{"formula": "β-Si3N4", "case": "Cr dopant on a Si site (Cr_Si), net magnetization 2 μB (q = 0), 3 μB (q = -1)", "xc": "r2SCAN", "remark": "from an extrapolated curve; such barriers missed their lab check, and real ones can be far lower", "classical capture barrier from the configuration-coordinate curves (electron capture at charge 0) [eV]": 1.25}
{"formula": "Si", "case": "complex of Pt on a lattice site and a Na interstitial (Pt_Si–Na_i), net magnetization 0 μB (q = +1), 1 μB (q = 0)", "xc": "r2SCAN", "remark": "the spin is unsure; the carrier changes its orbital on the way; from an extrapolated curve; such barriers missed their lab check, and real ones can be far lower", "classical capture barrier from the configuration-coordinate curves (electron capture at charge +1) [eV]": 0.31}
{"formula": "monoclinic HfO2", "case": "Mo interstitial (Mo_i), net magnetization 1 μB (q = -1), 0 μB (q = -2)", "xc": "HSE06", "remark": "the carrier changes its orbital on the way; such barriers missed their lab check, and real ones can be far lower", "classical capture barrier from the configuration-coordinate curves (electron capture at charge -1) [eV]": 0.09, "Marcus capture barrier (electron capture at charge -1) [eV]": 0.06}
{"formula": "wurtzite GaN", "sg": "P63mc", "case": "Na on Ga's site, net spin 2 μB at charge 0 and 1 μB at charge -1", "xc": "r2SCAN", "remark": "from an extrapolated curve; such barriers missed their lab check, and real ones can be far lower", "classical capture barrier from the configuration-coordinate curves (hole capture at charge -1) [eV]": 0.06}
{"formula": "4H-SiC", "sg": "P63mc", "case": "vanadium (V, which isn't a vacancy) on Si's site, on the quasi-cubic site of Si, net spin 1 μB at charge 0 and 2 μB at charge -1", "xc": "HISS", "remark": "such barriers missed their lab check, and real ones can be far lower", "classical capture barrier from the configuration-coordinate curves (electron capture at charge 0) [eV]": 0.99, "Marcus capture barrier (electron capture at charge 0) [eV]": 0.93, "classical capture barrier from the configuration-coordinate curves (hole capture at charge -1) [eV]": 1.63, "Marcus capture barrier (hole capture at charge -1) [eV]": 1.39}
{"formula": "baddeleyite (ZrO2)", "case": "Te dopant on an O site (Te_O), O site surrounded by 3 Zr atoms averaging 2.09 Å away, m_tot(q = +2) = 0 μB, m_tot(q = +1) = 1 μB, q = +1 not in its ground-state configuration", "xc": "HSE06", "remark": "it has rearranged away from the named sites; one charge is never the lowest (negative U); from an extrapolated curve; such barriers missed their lab check, and real ones can be far lower", "classical capture barrier from the configuration-coordinate curves (electron capture at charge +2) [eV]": 0.04}
{"formula": "alpha-Al2O3", "sg": "No. 167", "case": "Au interstitial (Au_i), net spin moment: 0 μB for charge +1, 1 μB for charge 0, metastable defect configuration for charge +1", "xc": "DD-r2SCAN", "remark": "one charge is never the lowest (negative U); from an extrapolated curve; such barriers missed their lab check, and real ones can be far lower", "classical capture barrier from the configuration-coordinate curves (electron capture at charge +1) [eV]": 0.60}
{"formula": "InGaZnO4", "sg": "No. 10", "case": "complex of a vacancy on the O sublattice and a vacancy on the O sublattice (V_O–V_O), ordered cations, at the O sites with nearest neighbours 3 In + 1 Zn (d_avg = 2.12 Å) and 3 In + 1 Zn (d_avg = 2.12 Å), spin moment 1 μB in the +1 charge state and 0 μB in the 0 charge state, with the 0 state in a metastable geometry", "xc": "r2SCAN", "remark": "one charge is never the lowest (negative U); one charge would lose its carrier to a band; such barriers missed their lab check, and real ones can be far lower", "classical capture barrier from the configuration-coordinate curves (electron capture at charge +1) [eV]": 0.39, "classical capture barrier from the configuration-coordinate curves (hole capture at charge 0) [eV]": 0.31}
{"formula": "α-quartz SiO2", "case": "Fe dopant on a Si site (Fe_Si), net magnetization 3 μB (q = +1), 4 μB (q = 0)", "xc": "r2SCAN", "remark": "from an extrapolated curve; such barriers missed their lab check, and real ones can be far lower", "classical capture barrier from the configuration-coordinate curves (hole capture at charge 0) [eV]": 0.08, "Marcus capture barrier (hole capture at charge 0) [eV]": 0.09}
{"formula": "GaAs", "case": "complex of a Si dopant on a Ga site and a vacancy on the As sublattice (Si_Ga–V_As), net magnetization 0 μB (q = 0), 1 μB (q = -1)", "xc": "HSE06", "remark": "the same atoms are lower as another defect; one vibration describes it poorly; such barriers missed their lab check, and real ones can be far lower", "classical capture barrier from the configuration-coordinate curves (electron capture at charge 0) [eV]": 0.04, "Marcus capture barrier (electron capture at charge 0) [eV]": 0.02}
{"formula": "wurtzite AlN", "sg": "P63mc", "case": "N on Al's site, net spin 0 μB at charge +2 and 1 μB at charge +1", "xc": "r2SCAN", "remark": "the carrier changes its orbital on the way; such barriers missed their lab check, and real ones can be far lower", "classical capture barrier from the configuration-coordinate curves (hole capture at charge +1) [eV]": 0.01}
{"formula": "zinc-blende Si0.5Ge0.5", "case": "Ni dopant on a Si site (Ni_Si), alloy with ordered site occupancy, spin-only moment 2 μ_B at charge state 0, 1 μ_B at charge state -1", "xc": "r2SCAN", "remark": "the same atoms are lower as another defect; the spin is unsure; the carrier changes its orbital on the way; from an extrapolated curve; such barriers missed their lab check, and real ones can be far lower", "classical capture barrier from the configuration-coordinate curves (electron capture at charge 0) [eV]": 0.09, "classical capture barrier from the configuration-coordinate curves (hole capture at charge -1) [eV]": 0.12}